DFT results

formula  symmetry  system  method  remark  result
CuCr2Te4  I41/amd  Ga substituting for Cu, 1 in 4  PBEsol  -  density of states within about 0.4 eV of the Fermi level 0.295 states/eV per atom; spin polarisation near the Fermi level 43.71 %; net spin moment of the cell 22.44 μB; largest spin moment on one atom 2.943 μB
palladium(II) selenide  P4_2/m  Ge on the Se site, 1 in 16  PET-MAD-S 1.6 (machine-learned potential)  -  substitution energy 0.93 eV
V4Pd3  P6/mmm  -  MACE-MPA-0 (machine-learned potential)  -  elastic constant C44 47.84 GPa; highest zone-centre vibration of the computed cell 328.7 cm⁻¹; Poisson's ratio (Hill average) 0.303; longitudinal speed of sound in a polycrystal 5.676 km/s; transverse speed of sound in a polycrystal 3.018 km/s; elastic Debye temperature 409.8 K
Sc4IrPt2Zn  R-3m  Zr on the Sc site (8-fold site), 1 in 16  vdW-DF-C09  -  density of states within about 0.4 eV of the Fermi level 0.647 states/eV per atom
ordered PbS0.125Te0.875  P-1  Sn on the Pb site (site 2 of 4), 1 in 16  AM05  doubtful: it includes the strain energy of another functional's geometry  substitution energy 0.28 eV
SnSbAs2  R3m  Al on the Sn site, 1 in 7  LDA  -  density of states within about 0.4 eV of the Fermi level 0.359 states/eV per atom
RuSn2  I4/mcm  Mn substituting for Sn, 1 in 16  HSE06  -  density of states within about 0.4 eV of the Fermi level 0.455 states/eV per atom; spin polarisation near the Fermi level 3.65 %; net spin moment of the cell 3.95 μB; largest spin moment on one atom 4.448 μB
TiSnPtSe6  P312  two-dimensional (2D) nanosheet, 2 layers  vdW-DF3-opt2  -  electron affinity 5.55 eV
TlSeO2F  P2_1/m  -  PBEsol  -  volume 19.3 Å³ per atom
InGa2As2Sb  I-4m2  (100) surface, 10.5 Å film  HSE12  -  ionization potential 5.12 eV
PtPd5As  P4/mmm  Al on the As site, 1 in 4  SOGGA  doubtful: it includes the strain energy of another functional's geometry  substitution energy -0.46 eV
Li2EuGeS4  I-42m  Cd on the Li site, 1 in 8  HSE06  doubtful  net spin moment of the cell 27.25 μB; largest spin moment on one atom 6.711 μB
NpPd2Ge2  I4/mmm  (100) surface plane, 4.1 Å film  PBEsol+SOC  -  net magnetic moment 0.76 μB per atom
Ba2SnTe3  P-3m1  -  MACE-MPA-0 (machine-learned potential)  without LO-TO splitting  highest zone-center phonon frequency 130 cm⁻¹
MnFe3Co3  Fmm2  -  PBEsol+DMFT  -  largest lasting moment of a d shell in the paramagnet 1.992 μB; largest instantaneous moment of a d shell 2.644 μB
diplatinum silicide  I4/mmm  Zn on the Pt site, 6.25% Zn  r2SCAN  -  lattice constant a 3.933 Å; lattice constant c 6.005 Å; mean distance from the doped site to its 10 nearest neighbours 2.696 Å; change in volume per atom 0.225 %
CuTiGe  Pnma  (010) surface plane, 5.7 Å film  PBEsol  -  surface energy 2.03 J/m²
ordered GaTe0.625Se0.375  Pm  -  rev-vdW-DF2  -  computed band gap 0.29 eV
MnCuFe8Pd4Ni2  I4/mmm  -  TASK  -  net magnetic moment 1.90 μB per atom
AgBiSBr2  Cmcm  neutral Bi-on-Ag antisite, 30-atom cell  LDA  doubtful  net spin moment of the cell 0.402 μB; largest spin moment on one atom 0.191 μB
Ca4Se3  R-3m  (11-20) surface plane, 10.3 Å film  r2SCAN  -  surface energy 0.79 J/m²
Sn2GeSi  Cm  neutral Sn vacancy (next to 3 Ge and 1 Sn), 24-atom cell, from the pure elements  r2SCAN  -  formation energy 2.51 eV
Ti5NbCo6  Immm  (001) surface plane, 11.7 Å film  HSE06  -  computed band gap 0.00 eV
trinickel aluminide  Pmmn  (100) surface plane, 6.1 Å film  WC  -  density of states within about 0.2 eV of the Fermi level 1.502 states/eV per atom
HfTaC2  P4/nmm  (100) surface plane, 6.4 Å film  PBEsol  -  work function 3.91 eV
CaPd6In6  C2/m  neutral Pd-on-In antisite (14-fold site), 26-atom cell  r2SCAN  -  density of states within about 0.4 eV of the Fermi level 0.440 states/eV per atom
rutile stannic oxide  -  (101) surface plane, 8.0 Å film  HSE06  -  mean distance to the nearest neighbour 2.020 Å; distance between the film's outermost nuclei 6.942 Å; shortest distance between two atoms 1.963 Å
L10 TaIr  -  (110) surface plane, 8.1 Å film  r2SCAN  -  mean distance to the nearest neighbour 2.754 Å; distance between the film's outermost nuclei 6.214 Å; shortest distance between two atoms 2.710 Å
Zr5GaSn3  P6_3/mcm  Ti on the Zr site (8-fold site), 1 in 20  r2SCAN  -  substitution energy 0.43 eV
Pd3Au4AgSn8  P-3m1  neutral Ag-on-Au antisite (next to 2 Pd and 6 Sn), 48-atom cell  r²SCAN+D3(BJ)+SOC  -  density of states within about 0.4 eV of the Fermi level 0.354 states/eV per atom
Ni5SiSe2  I4/mmm  -  r²SCAN+D3(BJ)  -  volume 13.8 Å³ per atom
Rb2PdF2Cl2  Pmm2  neutral Cl monovacancy, 28-atom cell  r2SCAN  -  mean outward shift of the defect site's first shell of neighbours 0.027 Å; largest shift of a host atom 0.193 Å